orthorhombic titanium chromium silicide (Ti₂CrSi₆) (space group C222) by DFT (r2SCAN) => formation energy -0.39 eV/atom